At the HSE06+D3(BJ) level, C4H5N3S [P-1, triclinic] shows a computed band gap of 5.02 eV.

At the HISS level, AlCo [Pnma, orthorhombic] shows a computed band gap of 0.00 eV. As measured, AlCo (Pm-3m) has a band gap of 0 eV (metallic, no gap).

At the mBEEF level, TiRuSi [Pnma, orthorhombic] (-3% biaxial strain in the (001) plane) shows a computed band gap of 0.00 eV.

At the HISS level, Sr2AsBr [R-3m, rhombohedral] (on the lattice of Sr2AsCl) shows a computed band gap of 2.23 eV.

According to HSE06 hybrid DFT, zinc-blende ZnSe [F-43m] (started as zinc blende) has a computed band gap of 2.47 eV. Experiment gives it a band gap of 2.6 eV (300 K).

According to r2SCAN+rVV10, W2Ag [Fmmm, orthorhombic] has a computed band gap of 0.00 eV.

At the HSE06+D3 level, GaAlS3 [Cmc21, orthorhombic] shows a computed band gap of 3.62 eV.

At the WC level, ε-Bi2O3 shows a computed band gap of 2.27 eV. When Bi2O3 (α, monoclinic, P21/c) is measured, the band gap is 2.85 eV.

At the HSE03 level, VRuCoSi3 [Pmm2, orthorhombic] shows a computed band gap of 0.00 eV.

According to DFT-LDA, LaCuOS [P4/nmm] (on the lattice of LaCuOSe) has a computed band gap of 1.36 eV. Measurements on unstrained LaCuOS (ZrCuSiAs type, P4/nmm) find a band gap of 3.1 eV (direct).

At the HSE12s+SOC level, Hf2S [P63/mmc] (-0.8% uniaxial strain along [1-100]) shows a computed band gap of 0.00 eV.

According to DFT-LDA, C3H6CrN2O6 [P21/m] (-1.5% biaxial strain in the (001) plane) has a computed band gap of 1.34 eV.

According to MS2, MgY2SnO6 [P-6m2, hexagonal] has a computed band gap of 1.46 eV.

According to PBEsol+DMFT, FeCoPd6 [P4/mmm, tetragonal] (at 10 GPa) has a computed band gap of 0.00 eV.

According to SCC-DFTB+LJ (tight binding), C28H15N5 [P-1, triclinic] (at 2 GPa) has a computed band gap of 0.23 eV.

According to DFT (PBEsol), K3NbO4 [I-42m, tetragonal] has a computed band gap of 3.65 eV.